Computed values

We ran r²SCAN, quasi-harmonic to first order on the calcium tungsten oxide CaWO4 (I41/a, no. 88) and found that its mean linear thermal expansion at 300 K by r2SCAN is 12.0 10⁻⁶/K, its mean linear thermal expansion from 300 to 1000 K by r2SCAN is 13.3 10⁻⁶/K and its mean Grüneisen parameter at 300 K by r2SCAN is 1.23. Measurements on it find a linear thermal expansion coefficient of 14.1 10⁻⁶/K (scheelite, polycrystal, 298 to 1123 K, dilatometry) and a Grüneisen parameter of 1.177 (tetragonal, 293 K, Hill average of measured adiabatic single-crystal elastic constants).